Simulation summary

| Compound | Symmetry | Method | E_form [eV/atom] |
|---|---|---|---|
| GaAl2In2BP6 | Cm | DFT-PBEsol | -0.26 |
| TaNb7N8 | P-6m2 | DFT-HSE06 | -1.26 |
| In4NPAs2 | Pmm2 | DFT-PBEsol | -0.06 |
| ordered Mg₀.₄Zn₀.₆S₀.₆Te₀.₄ | R3m, rhombohedral | PET-OMAD-S (machine-learned potential) | -0.84 |